Task: estimate the r2SCAN meta-GGA result for the a-Ta0.7Ga0.3O2.2/4H-SiC interface (remark: a learned potential made the glass).
Answer: insulator density 6.275 g/cm³ and insulator's optical permittivity 3.552

Q: What does r2SCAN+rVV10 give for the Sb2S3(100)/MgF2(100) interface?
A: The work of separation is 0.20 J/m², the shortest distance across is 2.82 Å and the interface dipole is -0.71 eV.

Q: What does HSE06+SOC give for the Al0.4375Ga0.5625As0.5P0.5–InGaP (In content 93.75%) heterointerface on a (001) Al0.6875Ga0.3125As substrate?
A: The electron barrier from the first layer into the second is -0.333 eV, the hole barrier from the first layer into the second is -0.060 eV, the theoretical first layer's gap is 1.844 eV and the theoretical second layer's gap is 1.451 eV.

Q: What does r2SCAN meta-GGA give for Au2Pb on ZnTe(110)?
A: The interface energy is 0.19 J/m².

Q: What does r2SCAN+rVV10 give for Al(111) on Hf-ended orthorhombic perovskite-structured SrHfO3(101)?
A: The spacing is 2.34 Å.

Q: What does r2SCAN+rVV10 with HSE06 band edges give for GdTaO4(001) with a tetragonal MoO2(101) overlayer (remark: this method failed a lab check: a barrier's change between two metals on one substrate; 4f levels left out)?
A: The electron barrier is 0.99 eV and the hole barrier is 4.61 eV.

Q: What does r2SCAN+rVV10 give for Pm-3n V3Ge(100) on P63/m LaBr3(11-20)?
A: The shortest distance across is 2.43 Å and the interface dipole is -0.22 eV.

Q: What does r2SCAN+rVV10 give for Ru(0001) on Si-ended X1 oxyorthosilicate-structured La2SiO5(010) (remark: this method failed a lab check: a work of adhesion's change between two substrates)?
A: The work of separation is 1.18 J/m², the work of adhesion (at most twice the metal's surface energy) is 1.18 J/m² and the contact angle is 129 degrees.